Computed values

DFT (PBE) predicts that the (110) surface of AlN in F-43m (4.6 Å film) has an E_vac − E_CBM of 3.44 eV. As measured, AlN (phase not stated) has an electron affinity of 1.9 eV (clean surface, approximate).
DFT (PBE) predicts that the (111) face of Sr2FeH6 (strontium iron hydride) in Fm-3m, cubic (17.2 Å film) (remark: doubtful) has an E_vac − E_CBM of 1.25 eV.
DFT (PBE) gives the (110) face of zinc-blende aluminum arsenide (18.1 Å film) an E_vac − E_CBM of 4.20 eV. In experiments on AlAs (F-43m), the electron affinity is 3.5 eV (approximate value).
hybrid DFT (HSE06) gives the (010) surface of CdZnSe2 in Cm (6.2 Å film) an E_vac − E_CBM of 3.47 eV.